{"formula": "HCN on θ-CuAl2(101), Al/Cu termination", "xc": "rev-vdW-DF2", "remark": "this method missed its lab check on binding energies", "harmonic free energy of adsorption at 10 Pa and 200 °C [eV]": -0.24, "harmonic free energy of adsorption at 10 Pa and 300 °C [eV]": 0.02, "harmonic free energy of adsorption at 10 Pa and 400 °C [eV]": 0.27}